Crystal  Symmetry  Case  Functional  Remark  Result
ScZrNi₄B₄C₂  P4/mmm  (001) surface plane, without spin polarization  r2SCAN  -  surface energy 1.99 J/m2
HfZrN₂  R3̄m  start: r²SCAN  G₀W₀@r²SCAN  -  lifetime of electrons at 2 eV by G0W0 9.3 fs; inelastic mean free path of electrons at 2 eV by G0W0 5.1 nm; lifetime of holes at 2 eV by G0W0 4.9 fs; inelastic mean free path of holes at 2 eV by G0W0 3.6 nm; inelastic mean free path of electrons at 5 eV by G0W0 0.6 nm
T′-La-438  -  -  r²SCAN+U  -  free path beyond which half of the heat is carried at 300 K by the Boltzmann equation in r2SCAN+U 14.2 nm; share of the heat-carrying phonons' scattering that is by four-phonon collisions at 300 K by the Boltzmann equation in r2SCAN+U 9.4 %
GaPHI  P3m1  -  HSE06+D3  -  volume 22.1 Å³/atom
AlCr₂V₃O₁₂  C2/m  -  HSE06, on the structure from r²SCAN+U  -  electronic permittivity 5.16
AlRe3O12  Ia-3  -  r²SCANh  -  net moment 0.00 μB/atom
Li₃Pt₄Ge  Im3̄m  spin-orbit: if heavy  the Boltzmann equation for a metal (r²SCAN, scaled by Ziman's formula, with PBEsol's spin-orbit correction)  -  phonon-limited resistivity at 77 K by Ziman's formula in r2SCAN, with any correction for spin-orbit coupling 1.18 μΩ cm
Ag₂SiTe₃  Cc  temperature: 600, bands: hse06, carriers: electrons, doping: 19  phonons at Γ and the response to a field (r²SCAN)  -  static permittivity, as AMSET was given it 13.1; polar phonon's effective energy 17 meV
Sn5P12S5  P21  -  a switching path (energies and Berry phases in r²SCAN+rVV10)  -  ideal switching field 15.6 MV/cm
YTa₃O₆  P6̄2m  -  r2SCAN  -  energy of formation -2.96 eV/atom
Pb₃MoO₆  Pnma  -  HSE06  -  energy of formation -1.48 eV/atom
Mg₄GeSi  Cmmm  (130) surface plane  r2SCAN  perhaps lowered by a distortion  surface energy 0.68 J/m2